First-principles data

crystal  space group  case  functional  remark  result  measured
Pd7In  Fm-3m  Zn substituting for In, 1 in 4  SevenNet-0 (machine-learned potential)  -  substitution energy 0.45 eV  -
LiCaGaF<sub>6</sub>(11-20)  #149  10.2 Å film  PBEsol+D3(BJ)  -  calculated E<sub>g</sub> (direct) 5.390 eV  -
Ti<sub>2</sub>WCu  #123  neutral Ti-site vacancy (VTi), 32-atom cell, from the pure elements  DFT (r2SCAN)  -  formation enthalpy 3.34 eV  -
CaPb<sub>4</sub>S<sub>5</sub>  #71  -  LAK  -  hole effective mass (harmonic mean over directions) 0.256 m_e  -
TaPtAl  #216  neutral Pt-on-Ta antisite (PtTa), 24-atom cell, from the pure elements  MACE-MPA-0 (machine-learned potential)  -  formation enthalpy 0.23 eV  -
Ti<sub>4</sub>Al<sub>5</sub>  #139  neutral He at an interstitial site (He<sub>i</sub>), 27-atom cell  r2SCAN+rVV10  -  DOS within ~0.4 eV of E<sub>F</sub> 0.636 states/eV per atom  -
BaCu<sub>4</sub>P<sub>2</sub>(110)  #12  3.8 Å film  r2SCAN+SOC  -  vacuum work function 3.83 eV  -
SrAuAg  Pnma  (110) surface, 4.0 Å film  SG4  -  calculated bandgap energy 0.00 eV  -
Ta<sub>2</sub>WAl  #123  -  r2SCAN+SOC  -  atomic volume 16.8 Å³/atom  -
SrCa<sub>2</sub>Pt<sub>9</sub>  #12  Hf-for-Ca substitution (HfCa), 1 in 6  optB88-vdW  doubtful: it includes the strain energy of another functional's geometry  substitution energy 0.79 eV  -
LaPtRhGe<sub>2</sub>  -  (100) surface slab, about 8 Å thick (on the ordered crystal's own axes)  hybrid DFT (HSE06)  -  vacuum work function 4.05 eV  -
W2TiSiC4  P3m1  -  DFT (PBEsol)  without LO-TO splitting  highest optical phonon frequency at Γ 745 cm-1  -
Rh<sub>4</sub>Co  #87  -  DFT (PBEsol)  -  K<sub>0</sub> 271 GPa  -
Cu2FeSnS4  I-42m  Zn substituting for Cu, 1 in 8  hybrid DFT (HSE06)  not the ground state; doubtful: the moment doesn't fit the electron count, so bands are partly filled on this k-mesh  calculated largest gap near E<sub>F</sub> 1.024 eV; calculated E<sub>LUMO</sub> − E<sub>HOMO</sub> 0.000 eV; total magnetization of the cell 15.75 μB; largest single-site spin moment (m<sub>max</sub>) 3.479 μB  undoped Cu2FeSnS4 (I-42m): band gap = 1.3 eV
Zr<sub>4</sub>CN<sub>3</sub>(10-10)  #164  13.8 Å film  HSE12  -  DOS within ~0.2 eV of E<sub>F</sub> 0.188 states/eV per atom  -
Ba<sub>2</sub>Ag<sub>3</sub>Al<sub>4</sub>Sn  #115  -  OFR2  -  DOS within ~0.4 eV of E<sub>F</sub> 0.537 states/eV per atom  -
V<sub>2</sub>MoO<sub>6</sub>(001)  #136  4.1 Å film  HSEsol  doubtful: it includes the strain energy of another functional's geometry  surface energy per unit area 1.40 J/m²  -
pyrochlore lanthanum stannate  -  Br-for-O substitution (BrO) (next to 4 La), 1 in 28  TM  doubtful: it includes the strain energy of another functional's geometry  substitution energy 8.30 eV  -
HfPdSi(001)  #62  11.3 Å film  hybrid DFT (HSE06)  -  calculated bandgap energy 0.00 eV  -
ordered Cs<sub>2</sub>Cd<sub>0.5</sub>Hg<sub>0.5</sub>Te<sub>2</sub>  #23  -  PBEsol+D3  -  hole effective mass (harmonic mean over directions) 1.334 m_e  -
BaVN3  Cmcm  (100) surface, 6.4 Å film  DFT (PBEsol)  doubtful: the cells may differ in a second way, such as a distortion that only some of them made, so their differences needn't come from the stated change  vacuum work function 2.96 eV  -
Ba<sub>2</sub>Mn<sub>2</sub>As<sub>2</sub>O  #12  F-for-O substitution (FO), 1 in 4  DFT (PBEsol)  doubtful  total magnetization of the cell 0.003 μB; largest single-site spin moment (m<sub>max</sub>) 3.414 μB  -
ordered RbNaCuSb<sub>0.5</sub>P<sub>0.5</sub>  #6  -  MACE-MPA-0 (machine-learned potential)  doubtful  formation enthalpy -0.29 eV atom⁻¹  -
nickel monoselenide(001)  #136  10.7 Å film  PET-OMat-S (machine-learned potential)  -  surface energy per unit area 0.66 J/m²  -